{"compound": "monoclinic hafnium oxide", "space_group": "P2₁/c, no. 14", "system": "sulfur at the oxygen position complexed with magnesium at the hafnium position (S_{O}–Mg_{Hf}), charge -1, spin 1/2, on the O site with 3 Hf at a mean 2.08 Å, about C1 symmetry, nucleus: O with 2 Hf at 2.05 Å, 1 Mg at 2.21 Å and 1 S at 2.31 Å, 2.31 Å from the atom with the most spin", "method": "HSE06 hybrid DFT", "remark": "this charge is never the stable one", "principal ¹⁷O hyperfine value (smallest in size) [MHz]": -20.2, "principal ¹⁷O hyperfine value (middle in size) [MHz]": -21.2, "principal ¹⁷O hyperfine value (largest in size) [MHz]": -188, "core-polarization part of the isotropic ¹⁷O hyperfine coupling [MHz]": 47.8}
{"compound": "sapphire (alumina)", "system": "lanthanum at the aluminum position complexed with carbon at the oxygen position (La_{Al}–C_{O}), charge +1, spin 1/2, about C1 symmetry, nucleus: O with 3 Al at 1.82 to 2.14 Å, 2.35 Å from the atom with the most spin", "method": "HSE06 hybrid DFT", "remark": "this charge is never the stable one", "principal ¹⁷O hyperfine value (smallest in size) [MHz]": -67.5, "principal ¹⁷O hyperfine value (middle in size) [MHz]": -68.1, "principal ¹⁷O hyperfine value (largest in size) [MHz]": -131, "core-polarization part of the isotropic ¹⁷O hyperfine coupling [MHz]": 16.6}
{"compound": "ordered Hf₀.₅Zr₀.₅O₂", "space_group": "Pc, no. 7", "system": "lanthanum at the zirconium position complexed with aluminum at the hafnium position (La_{Zr}–Al_{Hf}), polar orthorhombic phase, Hf and Zr in alternate (001) planes, charge -1, spin 1/2, about C1 symmetry, nucleus: O with 2 Zr at 2.05 to 2.16 Å and 1 Hf at 2.12 Å, 4.57 Å from the atom with the most spin", "method": "HSE06 hybrid DFT", "remark": "this charge is never the stable one", "principal ¹⁷O hyperfine value (smallest in size) [MHz]": 0.38, "principal ¹⁷O hyperfine value (middle in size) [MHz]": 0.47, "principal ¹⁷O hyperfine value (largest in size) [MHz]": -7.99, "core-polarization part of the isotropic ¹⁷O hyperfine coupling [MHz]": 2.17}